Computed values

crystal	symmetry	system	theory	result
α2-Ti₃Ga	-	biaxial ε∥ = -1.5%, (0001) plane	DFT (PBEsol)	total energy per atom referenced to zero strain 6.005 meV/atom; direction-averaged in-plane stress σip (positive for tension) -4.255 GPa
ordered Sn₀.₅Si₀.₅O₂	No. 5	-	DFT (PBE)	average electron effective mass 0.64 m0